{"formula": "La1 Ni2 Zn1", "sg": "No. 166", "xc": "r²SCAN", "elastic stiffness C11 [GPa]": 157, "elastic stiffness C12 [GPa]": 62.6, "elastic stiffness C13 [GPa]": 52.7, "elastic stiffness C33 [GPa]": 134, "elastic stiffness C44 [GPa]": 20.9, "elastic stiffness C14 [GPa]": -1.1}
{"formula": "Au2 Ga6 Pd1", "sg": "No. 71", "xc": "r²SCAN", "elastic stiffness C44 [GPa]": 25.0, "elastic stiffness C55 [GPa]": 12.3, "elastic stiffness C66 [GPa]": 26.6}
{"formula": "Cu5 Rh1 Zr6", "sg": "No. 65", "xc": "r²SCAN", "elastic stiffness C11 [GPa]": 183, "elastic stiffness C12 [GPa]": 94.4, "elastic stiffness C13 [GPa]": 118, "elastic stiffness C22 [GPa]": 179, "elastic stiffness C23 [GPa]": 113, "elastic stiffness C33 [GPa]": 167}
{"formula": "As5 La1", "sg": "No. 11", "xc": "r²SCAN", "elastic stiffness C46 [GPa]": 1.5}